We ran a mean-field microkinetic model on rev-vdW-DF2 (worse than guessing on published processes) on thermal ALD of Mo5Si3 on Si-terminated Mo5Si3(110) using MoI4, Si2Cl6 and H2 in sequence (doses: 10 Pa for 2 s then 100 Pa for 10 s then 100 Pa for 10 s, with 5 s purges) (remark: this model missed its lab check; growth from the precursor alone may be false; no growth of Mo5Si3; that may be false, as this functional puts deposition too far uphill) and found that its net Mo growth per cycle (100 °C) is 0.00 atoms/nm², its net Si growth per cycle (100 °C) is 0.00 atoms/nm², its net Mo growth per cycle (200 °C) is 0.00 atoms/nm², its net Si growth per cycle (200 °C) is 0.00 atoms/nm², its net Mo growth per cycle (300 °C) is 0.00 atoms/nm² and its net Si growth per cycle (300 °C) is 0.00 atoms/nm².
When thermal MoSi2 ALD on Si-terminated hexagonal MoSi2(10-11) using a MoOCl4/SiH3CH3 pulse sequence (doses: 10 Pa for 2 s then 100 Pa for 10 s, with 5 s purges) is calculated with a mean-field microkinetic model on RPBE//rev-vdW-DF2 (worse than guessing on published processes) (remark: this model missed its lab check; some by-products' volatility is assumed; saturation is unsure, as dense layers rebuild the surface; etching; that may be false, as this functional puts deposition too far uphill; the amount may depend on the film's assumed reach; etching may be this functional's error), the net Mo growth per cycle (200 °C) is -5.0 atoms/nm², the net Si growth per cycle (200 °C) is -10 atoms/nm², the net Mo growth per cycle (300 °C) is -5.0 atoms/nm², the net Si growth per cycle (300 °C) is -10 atoms/nm², the net Mo growth per cycle (400 °C) is -5.0 atoms/nm² and the net Si growth per cycle (400 °C) is -10 atoms/nm².
We ran a mean-field microkinetic model on optB88-vdW//rev-vdW-DF2 (worse than guessing on published processes) on thermal ALD of Mo on Mo(110) from Mo(PhMe)2, then O2, then CH3OH (doses: 10 Pa for 2 s then 100 Pa for 10 s then 100 Pa for 10 s, with 5 s purges) (remark: this model missed its lab check; depends on steps whose barriers are unknown; the model has no sink for the precursor's carbon, so any that stays limits growth; saturation is unsure, as dense layers rebuild the surface; self-limited growth, with solid MoO2 favoured) and found that its net Mo growth per cycle (200 °C) is 0.78 atoms/nm².